- SnPtS4 (P2/m), sheet, 1 layer: PBE+D3(BJ) energy of cleavage 0.42 J/m2
- rhombohedral RuNi (No. 166), (10-10) face, 6.0 Å thick film: DFT-PBEsol density of states within about 0.2 eV of the Fermi energy 1.715 states/eV per atom
- hexagonal MnPdGe (No. 189), (10-10) face, 16.0 Å thick film: DFT-PBE density of states within about 0.2 eV of the Fermi energy 0.411 states/eV per atom, spin polarisation near the Fermi level -29.00 %, highest spin moment of any atom 3.462 μB
- trigonal Y<sub>3</sub>C<sub>2</sub>I (No. 164), neutral vacant C site, 24-atom host supercell: PBE0 calculated largest E<sub>g</sub> near the Fermi energy 0.573 eV, calculated energy of the lowest unoccupied state relative to the highest occupied state 0.000 eV
- Ge4 S1 Se1 Sn2 Te4 (Pm): PET-MAD-S 1.6 (machine-learned potential) volume per atom 27.9 Å3/atom
- hexagonal Rb3Sb (P63/mmc), (0001) surface, 5.6 Å film: HSE06@PBE EA 1.63 eV; vs experiment: Rb3Sb (cubic): electron affinity 1.2 eV (p-type)
- tetragonal ordered W<sub>0.75</sub>Mo<sub>0.25</sub>O<sub>3</sub> (No. 75), F atom occupying an O lattice site (site 4 of 6), 8.33% F doping: DFT-PBEsol calculated largest E<sub>g</sub> near the Fermi energy 0.410 eV, calculated energy of the lowest unoccupied state relative to the highest occupied state 0.000 eV
- rhombohedral ordered AlAs<sub>0.5</sub>Sb<sub>0.5</sub> (No. 160), neutral Li interstitial, 28-atom host supercell: DFT-PBEsol displacement d<sub>max</sub> of the most displaced host atom 0.096 Å
- triclinic Ge<sub>3</sub>Si<sub>8</sub>P (No. 1), middle impurity pair: DFT-PBE shortest P–P distance 3.757 Å
- rhombohedral Bi<sub>2</sub>Te<sub>3</sub> (No. 166), isolated sheet, N = 3 layers: DFT (LDA) reciprocal of the direction-averaged inverse hole effective mass 1.106 m₀
- BaSbBr (Fdd2), (010) surface, 10.2 Å film: DFT-PBEsol E<sub>surf</sub> 0.30 J/m2
- 21R-SiC (R3m), Ga substituting for Si (site 2 of 7), 4.76% Ga: DFT-PBEsol lattice parameter along the a axis 3.088 Å, c-axis length 53.08 Å, mean distance between the dopant and its 4 nearest neighbours 1.997 Å, relative variation of the volume per atom 0.860 %
- orthorhombic Al<sub>5</sub>P<sub>2</sub>As<sub>2</sub>Sb (No. 44), neutral Sb-on-Al antisite defect (next to 4 As), 30-atom supercell, elemental reference states: PET-OMat-S (machine-learned potential) defect formation enthalpy ΔH<sub>f</sub> 2.44 eV
- rhombohedral ordered Ge<sub>1.5</sub>Si<sub>1.5</sub>N<sub>4</sub> (No. 146), In atom occupying a Ge lattice site, 1 out of 6: DFT (LDA) (remark: doubtful) total spin moment m<sub>s</sub> of the cell 0.405 μB, highest spin moment of any atom 0.060 μB
- tetragonal ordered Ge<sub>0.5</sub>Si<sub>0.5</sub>O<sub>2</sub> (No. 109), (110) face, 8.6 Å thick film: rigid-ion Morse (force field) E<sub>surf</sub> 1.87 J/m2
- MgAl2 (Fd-3m), neutral Al vacancy, 48-atom cell: SCAN density of states within about 0.4 eV of the Fermi energy 0.418 states/eV per atom
- SnGeSc2In2Se8 (C222): DFT-PBEsol volume per atom 24.3 Å3/atom
- ordered GeSe<sub>1.5</sub>S<sub>0.5</sub>, isolated sheet: DFT-PBE (remark: doubtful) density of states within about 0.4 eV of the Fermi energy 0.239 states/eV per atom
- orthorhombic ordered Nb<sub>0.8</sub>Ta<sub>0.2</sub>C (No. 38): DFT-PBE heat of formation -0.22 eV atom⁻¹
- orthorhombic TiRuGe<sub>2</sub>O<sub>8</sub> (No. 44): DFT-PBE heat of formation -1.78 eV atom⁻¹
- w-BN, (11-20) face, 6.4 Å thick film: HSE06@PBE ionisation energy 7.36 eV
- hexagonal Cu<sub>2</sub>SnBi (No. 187), (11-20) face, 4.2 Å thick film: MS2 (remark: doubtful: it includes the strain energy of another functional's geometry) E<sub>surf</sub> 0.77 J/m2
- ordered GeS<sub>0.5</sub>Se<sub>0.5</sub>, neutral vacant Ge site (next to 2 S and 1 Se) in a sheet, 32-atom supercell, elemental reference states: PET-MAD-S 1.6 (machine-learned potential) (remark: doubtful: it relaxed to a cell whose proportions differ from the given one's by over 8%) defect formation enthalpy ΔH<sub>f</sub> 1.27 eV
- hexagonal TiMoSe<sub>2</sub>Te<sub>2</sub> (No. 187), neutral vacant Te site, 24-atom host supercell: DFT (LDA) density of states within about 0.4 eV of the Fermi energy 0.454 states/eV per atom
- orthorhombic TiTaW<sub>2</sub> (No. 35): DFT-PBE density of states within about 0.2 eV of the Fermi energy 1.090 states/eV per atom, mean magnitude of the group velocity on the Fermi surface 3.750 10⁵ m/s
- CoPt<sub>2</sub>Ni<sub>3</sub>, (100) surface slab, ~13 Å thick, indexed on the ordered crystal's axes, outermost Pt replaced by Pd: PBE+rVV10L net spin moment 0.78 μB per atom
- rocksalt LaSe (No. 225), (110) face, 6.3 Å thick film: DFT (LDA) work function 2.78 eV
- monoclinic As<sub>2</sub>Te<sub>3</sub> (No. 12): PET-OMat-S+D3(BJ) (machine-learned potential) heat of formation -0.02 eV atom⁻¹; vs experiment: formation enthalpy -37.7 kJ/mol, or -0.0781 eV/atom (monoclinic, 298.15 K)
- rhombohedral CdZn<sub>2</sub>In<sub>2</sub>O<sub>6</sub> (No. 160): DFT-PBEsol VRH shear modulus G 34.95 GPa, polycrystalline Young's modulus (Hill) 96.72 GPa, elastic modulus C<sub>11</sub> 196.7 GPa, elastic modulus C<sub>12</sub> 132.8 GPa
- ε-Ag<sub>3</sub>Sn, (100) face, 4.8 Å thick film: DFT (LDA) work function 4.70 eV
- Ti2CSn MAX phase (P63/mmc), Ge substituting for Sn, under +1.6% of biaxial strain in the (0001) plane (on the ordered crystal's own axes), 1 in 8: DFT-PBEsol ΔE<sub>sub</sub> -0.07 eV
- trigonal AgGaO<sub>2</sub> (No. 156), (11-20) face, 8.0 Å thick film: WC (remark: doubtful: the cells may differ in a second way, such as a distortion that only some of them made, so their differences needn't come from the stated change) ionisation energy 6.12 eV